| formula | space group | functional | result |
|---|---|---|---|
| As2TeS2 | #14 | r²SCAN+rVV10 | net magnetic moment 0.00 μB per atom |
| MnCu3O4 | #215 | r²SCAN+U | net moment per magnetic atom with spins free to turn 2.00 μB |